Simulation summary

| formula | symmetry | case | functional | calculated band gap Eg [eV] |
|---|---|---|---|---|
| Al12Cr | - | thin film exposing the (001) face, about 8 Å thick, with Si for the outermost Al | DFT-PBEsol | 0.00 |
| Bi2CaO6(11-20) surface | P-31m, No. 162 | 5.5 Å film | HISS | 3.19 |